Calculated properties

Compound  Symmetry  Functional  G-modulus [GPa]  Elastic modulus (E) [GPa]  Poisson's ratio ν  Volumetric mass density [g/cm3]  Bulk modulus (K) [GPa]  Ranganathan–Ostoja-Starzewski anisotropy index
BaIrSb2  Cmcm  r2SCAN+rVV10  35.1  91.1  0.30  8.80  74.1  0.09